Calculated properties

- Cd1 H2 (P4₂/mnm, #136): r2SCAN mass density 5.433 g/cm³, cell parameter a 4.732 angstrom, unit-cell edge length c 3.124 angstrom, mean Cd-site bond distance (CN = 6) 2.044 angstrom
- Zn3Hg5S8 (Pm): r2SCAN computed smallest direct gap 0.540 eV
- In1 Pd4 Sc2 Zn1 (C2/m, #12), ordered, space group C2/m: PET-OMAD-S (machine-learned potential) polycrystalline shear modulus in the Voigt-Reuss-Hill approximation 29.42 GPa, Young's modulus (Voigt–Reuss–Hill average) 81.96 GPa, highest Gamma-point phonon wavenumber of the calculated cell 236.0 1/cm, total-energy difference E − E(ordered R-3m) -0.787 meV per atom, isotropic Poisson ratio (VRH) 0.393, longitudinal wave velocity of the polycrystalline aggregate 4.329 km s⁻¹
- Al1 F3 Nb1 (Pm-3m, #221): LDA mean density of states in a window of roughly ±0.2 eV centred on E_F 1.141 states/eV per atom
- Ag1 Cl3 Mg1 (P-31m, #162): r2SCAN+D4 (remark: doubtful: it includes the strain energy of another functional's geometry) formation energy from the elements -1.6 eV atom⁻¹
- Ni8 Zr1 (I4/mmm, #139), in the ZrIr₈ lattice: r2SCAN mean density of states in a window of roughly ±0.2 eV centred on E_F 1.189 states/eV per atom, spin polarisation of the electronic states near the Fermi level -73.17 %, largest local spin magnetic moment μ_spin 0.644 μ_B
- ordered In₀.₅Ga₁.₅O₃ (Cm, #8): TPSS formation energy from the elements -1.8 eV atom⁻¹
- Hf1 Si4 W2 Zr1 (Pmmm, #47): PET-OMat-S (machine-learned potential) formation energy from the elements -0.1 eV atom⁻¹
- Ir1 La1 Pd1 Sb2 (P4/nmm, #129): SevenNet-0 (machine-learned potential) C44 8.64 GPa, isotropic Poisson ratio (VRH) 0.447, longitudinal wave velocity of the polycrystalline aggregate 3.664 km s⁻¹, transverse acoustic velocity v_T in polycrystalline form 1.139 km s⁻¹, Θ_D (elastic) 136.3 K
- Ge6 Pd1 Y2 (Amm2, #38): r2SCAN average volume per atom 20 Å3/atom
- Pu2C3-type yttrium sesquicarbide, under 4 GPa pressure: vdW-DF3-opt1 mean density of states in a window of roughly ±0.4 eV centred on E_F 0.352 states/eV per atom
- Co1 Cs2 F1 S1 Se1 (Cm, #8), uniaxially strained by +2% along [11-20]: r2SCAN average volume per atom 23 Å3/atom
- B4 Co3 Fe4 Pd1 (Amm2, #38), [100]–[010] shear strain: +1.8%: r2SCAN mean density of states in a window of roughly ±0.4 eV centred on E_F 0.567 states/eV per atom, spin polarisation of the electronic states near the Fermi level -52.04 %, largest local spin magnetic moment μ_spin 2.464 μ_B
- As3 B1 In4 N2 (R3m, #160): PET-OMAD-S (machine-learned potential) incompressibility 78 GPa
- Ag2Zn5Al (I4/mmm), started as I4/mmm: PBEsol formation energy from the elements 0.0 eV atom⁻¹
- Hf2TiSe6 (C2/m), +0.5% uniaxial strain along [010]: HSE06+D3 computed smallest direct gap 0.750 eV, strain energy 0.196 meV per atom, uniaxial tensile stress (negative in compression) 0.579 GPa
- Co4 Hf5 Mo1 (P4/mmm, #123): PBEsol+DMFT maximum long-time d-shell magnetic moment in the paramagnetic phase 0.516 μ_B, max. d-shell μ_inst 1.747 μ_B, mass enhancement m*/m 1.635
- ordered Al₀.₅Ga₀.₅ (R-3m, #166), -1.5% biaxial (0001) strain at constant perpendicular cell length: r2SCAN softest optical mode frequency at q = 0 (negative if unstable) 105.8 1/cm
- C1 Si7 Sn4 (P3m1, #156): GFN1-xTB (tight binding) softest optical mode frequency at q = 0 (negative if unstable) -154.6 1/cm
- Ni3Sb (P63/mmc), at 5 GPa: MS1 mean density of states in a window of roughly ±0.2 eV centred on E_F 0.696 states/eV per atom
- Co1 Mo1 Nb1 (P2/m, #10): PBEsol average volume per atom 14 Å3/atom
- InGa2TeSe2, sheet, +3% uniaxial strain in its plane, at right angles to a shortest lattice vector, other dimensions held: PBEsol m_h* (harmonic average over directions) 0.227 m₀, strain energy 5.091 meV per atom, σ_2D (uniaxial, tensile positive) 1.682 N/m
- Ru2NiGe2 (I4mm): r2SCAN mass density 10.31 g/cm³, average nearest-neighbour interatomic distance 2.499 angstrom, cell parameter a 2.980 angstrom, unit-cell edge length c 14.72 angstrom, mean first-shell distance ⟨R⟩ for the Ge site 2.666 angstrom
- Mo1 Rb4 S4 (P-43m, #215), [110]–[001] shear strain: +2.4%: PBEsol (remark: doubtful: the gap is so narrow that the bands may be inverted) m_h* (harmonic average over directions) 1.978 m₀